Calculated properties

compound	space group	case	method	remark	result
Ti2NbSi3C6	P3m1, no. 156	neutral Va_Nb, 48-atom cell	TM	-	density of states within about 0.4 eV of the Fermi level 0.162 states/eV per atom
WTi2	I4/mmm, no. 139	(110) face, 6.8 Å film	r²SCAN+SOC	-	surface energy 2.30 J/m²
Pd2Bi	Cmc21	-	PET-MAD-S 1.6 (machine-learned potential)	-	formation energy -0.22 eV per atom
Al7Cr	Fm-3m, no. 225	neutral Va_Al (next to 10 Al and 2 Cr), 32-atom cell	PBEsol+DMFT	-	largest lasting moment of a d shell in the paramagnet 3.143 μB; largest instantaneous moment of a d shell 3.466 μB
Mn4Fe2PtNi3	P4mm	(110) surface, 4.0 Å film	PBEsol	-	mean distance to the nearest neighbour 2.425 Å; distance between the film's outermost nuclei 3.401 Å; shortest distance between two atoms 2.336 Å
Rh3Ir	-	(111) slab, about 11 Å thick, with Sb for the outermost Ir	LDA	-	work function 5.01 eV
CuNiSrSi	P-6m2, no. 187	Ag_Cu, 1 in 8	r²SCAN+rVV10	-	density of states within about 0.4 eV of the Fermi level 0.463 states/eV per atom
CrCo4	C2/m	neutral Cr-on-Co antisite, 30-atom cell, Co-rich	MACE-MPA-0 (machine-learned potential)	-	formation energy -0.07 eV
Pd2LaSrAs2	P-3m1, no. 164	-	mTASK	-	computed band gap 0.00 eV
CoSnGe	F-43m, no. 216	(110) face, 14.5 Å film	r²SCAN+rVV10	doubtful: the k-mesh, or the interpolation on it, may be too coarse	density of states within about 0.2 eV of the Fermi level 0.589 states/eV per atom
Al2Fe2La2C	C2/m, no. 12	(010) face, 10.5 Å film	r2SCAN	-	mean distance to the nearest neighbour 2.194 Å; distance between the film's outermost nuclei 8.360 Å; shortest distance between two atoms 1.729 Å
D019 WCo3	P63/mmc	As substituting for W, 1 in 6	PBEsol	-	substitution energy 0.70 eV
CrGdO4	-	(110) slab, about 10 Å thick, with S for the outermost O	PBEsol	-	mean distance to the nearest neighbour 1.860 Å; height between the outermost atoms 10.46 Å; distance from a replaced site to the nearest atom of the rest of the film 2.070 Å
Al2CuAg2	R3m, no. 160	(11-20) face, 4.3 Å film	HISS	doubtful: it includes the strain energy of another functional's geometry	surface energy 1.08 J/m²
MnAgSe2	R3m, no. 160	Ga_Mn, 1 in 7	HSE12s	not the ground state	net spin moment of the cell 24 μB; largest spin moment on one atom 4.345 μB
B5PAs2Sb2	Imm2, no. 44	neutral Va_Sb (site 1 of 2), 50-atom cell, from the pure elements	PBEsol	-	formation energy 4.16 eV
Ta16Ru2C9	R3m	far pair	r2SCAN	-	lattice constant a 9.303 Å; lattice constant c 14.62 Å; shortest distance between the two Ru atoms 4.921 Å
BiAsSe	Pnma, no. 62	(110) face, 7.0 Å film	PBEsol	-	surface energy 0.43 J/m²
PdCo2Fe3	P4/mmm, no. 123	-	r2SCAN	-	magnetic moment 2.18 μB per atom
Ni4Nb3TaSi4	Pm, no. 6	-	PBEsol	-	density of states within about 0.4 eV of the Fermi level 0.600 states/eV per atom; shear modulus (Hill average) 104.8 GPa; Young's modulus (Hill average) 272.3 GPa; highest zone-centre vibration of the computed cell 428.1 cm⁻¹; energy of mixing from NbNiSi and TaNiSi in the Pnma structure -0.753 meV/atom; Poisson's ratio (Hill average) 0.300
RbH4VO2F4	C2/c, no. 15	neutral Va_H (site 1 of 2), 24-atom cell, from the pure elements	r2SCAN	-	formation energy 1.08 eV
TaW2Mo	F-43m	-	PET-OMat-S (machine-learned potential)	-	formation energy -0.11 eV per atom
TiSn3S8	P-3m1	-	rev-vdW-DF2	-	computed widest gap near the Fermi level 0.444 eV; computed gap between filled and empty levels 0.444 eV
GaZnAu6Ba2	R-3m, no. 166	(10-10) face, 7.9 Å film	r2SCAN	-	computed band gap 0.00 eV